r²SCAN + spin-orbit coupling gives strontium zinc silicide (SrZnSi) [P6_3/mmc, #194] (r2SCAN lattice parameters and atomic positions) an average carrier speed at the Fermi level of 4.59 ×10⁵ m/s.
r²SCAN + spin-orbit coupling gives ullmannite-type PdSbS (r2SCAN lattice parameters and atomic positions) an average carrier speed at the Fermi level of 4.10 ×10⁵ m/s.
DFT (PBEsol) gives Mo5SiB2 [I4/mcm] (r2SCAN structure) an average carrier speed at the Fermi level of 4.40 ×10⁵ m/s.
DFT (PBEsol) predicts that CrB-type HfPt (r2SCAN-relaxed structure, a < c < b) (remark: the lattice has imaginary phonons at 295 K in one or more functionals) has an average carrier speed at the Fermi level of 5.47 ×10⁵ m/s.
HSE06 hybrid DFT predicts that hafnium ruthenium germanide (HfRuGe) [P-62m, #189] (r2SCAN lattice parameters and atomic positions) has an average carrier speed at the Fermi level of 6.58 ×10⁵ m/s.
r²SCAN + spin-orbit coupling predicts that dizirconium silicide [I4/mcm, #140] (r2SCAN lattice parameters and atomic positions) has an average carrier speed at the Fermi level of 4.94 ×10⁵ m/s.
r2SCAN meta-GGA gives ThCr2Si2-type BaRu2As2 [I4/mmm] (r2SCAN structure) an average carrier speed at the Fermi level of 4.87 ×10⁵ m/s.
DFT (PBEsol) gives Rh4Pb5 [Fmmm] (r2SCAN structure, axes a < b < c) an average carrier speed at the Fermi level of 4.33 ×10⁵ m/s.
LAK gives MoAl4 intermetallic [Cm, #8] (r²SCAN meta-GGA geometry, axes labelled b, a, c from longest to shortest) an average carrier speed at the Fermi level of 3.16 ×10⁵ m/s.
LAK gives calcium copper phosphide (Ca2Cu6P5) [I4/mmm, #139] (r2SCAN lattice parameters and atomic positions) an average carrier speed at the Fermi level of 5.95 ×10⁵ m/s.
HSE06 hybrid DFT gives HfMo2 intermetallic [Fd-3m, #227] (r2SCAN lattice parameters and atomic positions) an average carrier speed at the Fermi level of 7.58 ×10⁵ m/s.
r²SCAN + spin-orbit coupling predicts that indium monobismuthide [P4/nmm, #129] (r2SCAN lattice parameters and atomic positions) (remark: without dispersion, so weakly bound layers or chains may lie too far apart) has an average carrier speed at the Fermi level of 5.73 ×10⁵ m/s.
r2SCAN meta-GGA predicts that CsK2 intermetallic [P6_3/mmc, #194] (r2SCAN lattice parameters and atomic positions) has an average carrier speed at the Fermi level of 5.75 ×10⁵ m/s.
r2SCAN meta-GGA predicts that Ni2Ga3 intermetallic [P-3m1, #164] (r2SCAN lattice parameters and atomic positions) has an average carrier speed at the Fermi level of 8.31 ×10⁵ m/s.
HSE06 hybrid DFT predicts that yttrium aluminum germanide (YAl2Ge2) [P-3m1, #164] (r2SCAN lattice parameters and atomic positions) has an average carrier speed at the Fermi level of 9.24 ×10⁵ m/s.
DFT (PBEsol) gives tantalum nickel telluride (TaNi2Te3) [P2_1/m, #11] (after r2SCAN structural relaxation, unit cell with b < a < c) (remark: without dispersion, so weakly bound layers or chains may lie too far apart) an average carrier speed at the Fermi level of 2.97 ×10⁵ m/s.
DFT (PBEsol) predicts that hafnium copper phosphide (Hf4CuP) [P4/mcc, #124] (r2SCAN lattice parameters and atomic positions) has an average carrier speed at the Fermi level of 3.18 ×10⁵ m/s.
LAK gives nickel antimonide (Ni5Sb2) [C2/m, #12] (crystal structure from r²SCAN, cell edges b, c, a in order of increasing length) an average carrier speed at the Fermi level of 3.82 ×10⁵ m/s.
LAK gives yttrium rhodium germanide (Y2Rh3Ge) [R-3m, #166] (r2SCAN lattice parameters and atomic positions) an average carrier speed at the Fermi level of 5.22 ×10⁵ m/s.
HSE06 hybrid DFT gives L12 NbZn3 [Pm-3m, #221] (r2SCAN lattice parameters and atomic positions) an average carrier speed at the Fermi level of 7.41 ×10⁵ m/s.
DFT (PBEsol) gives lanthanum palladium phosphide (LaPdP) [P6_3/mmc, #194] (r2SCAN lattice parameters and atomic positions) an average carrier speed at the Fermi level of 4.22 ×10⁵ m/s.
r²SCAN + spin-orbit coupling gives La2Zn5Sn intermetallic [Cmcm, #63] (r2SCAN-relaxed structure, a < c < b) an average carrier speed at the Fermi level of 4.12 ×10⁵ m/s.
HSE06 hybrid DFT predicts that yttrium cobalt boride (YCo2B2) [I4/mmm, #139] (r2SCAN lattice parameters and atomic positions) has an average carrier speed at the Fermi level of 6.78 ×10⁵ m/s.
r²SCAN + spin-orbit coupling predicts that scandium platinum silicide (ScPt2Si) [Cmcm, #63] (r2SCAN-relaxed structure, a < c < b) has an average carrier speed at the Fermi level of 5.93 ×10⁵ m/s.
LAK gives zirconium silver antimonide (Zr5AgSb3) [P6_3/mcm, #193] (r2SCAN lattice parameters and atomic positions) an average carrier speed at the Fermi level of 3.85 ×10⁵ m/s.
r²SCAN + spin-orbit coupling predicts that Mg3Au intermetallic [P6_3/mmc, #194] (r2SCAN lattice parameters and atomic positions) has an average carrier speed at the Fermi level of 9.16 ×10⁵ m/s.
LAK gives hafnium rhodium silicide (HfRhSi) [Pnma, #62] (after r2SCAN structural relaxation, unit cell with b < a < c) an average carrier speed at the Fermi level of 2.93 ×10⁵ m/s.
LAK predicts that strontium nickel phosphide (SrNi2P2) [I4/mmm, #139] (r2SCAN lattice parameters and atomic positions) has an average carrier speed at the Fermi level of 5.28 ×10⁵ m/s.
r2SCAN meta-GGA gives Y3Ni4B4C3 [I4/mmm] (r2SCAN structure) an average carrier speed at the Fermi level of 4.24 ×10⁵ m/s.
HSE06 hybrid DFT gives LiPtAl2 intermetallic [Fm-3m, #225] (r2SCAN lattice parameters and atomic positions) an average carrier speed at the Fermi level of 12.3 ×10⁵ m/s.
DFT (PBEsol) predicts that C15 LuRh2 [Fd-3m, #227] (r2SCAN lattice parameters and atomic positions) has an average carrier speed at the Fermi level of 4.29 ×10⁵ m/s.
DFT (PBEsol) predicts that La2NiGa10 intermetallic [I4/mmm, #139] (r2SCAN lattice parameters and atomic positions) has an average carrier speed at the Fermi level of 6.54 ×10⁵ m/s.